Computed values

Q: What does r2SCAN+SOC give for holes in BaHf(BO3)2 in R-3c, No. 167?
A: The maximum S²σ/τ at 300 K is 8.8 ×10¹⁰ W/(m K² s), the maximum S²σ/τ at 600 K is 19 ×10¹⁰ W/(m K² s) and the maximum S²σ/τ at 900 K is 26 ×10¹⁰ W/(m K² s).